Si(100)-(2×1), with one H on each dimer atom, carrying the product of Si-H* + Ru(cymene)(chd) → Si-Ru(cymene)(chd·H)*, reaction Ru(cymene)(chd·H)* + H2 → RuH(cymene)* + chd·H2, 1.18 nm² supercell by optB88-vdW//r2SCAN+rVV10 (remark: not checked against measurements; the gaseous product is hardly bound there; the precursor's own reaction is doubtful) -> reaction energy (from the separated reactants to the adsorbed products) -0.26 eV
bare W(110), reaction [C6H5S]* + HfCl4 → Cl* + [C6H5S]HfCl3* at a full inhibitor layer of benzenethiol (bound by PhSH → C6H5S* + ½ H2; 2.0 per nm²), less one molecule per cell,, 1.48 nm² cell by optB88-vdW//r2SCAN+rVV10 (remark: not checked against measurements) -> reaction energy (from the separated reactants to the adsorbed products) -2.12 eV